Computed values

ordered MgPbTe0.25S0.75Se (P1, #1) was studied in LAK (remark: doubtful: it includes the strain energy of another functional's geometry), where its formation energy per atom equals -0.94 eV per atom.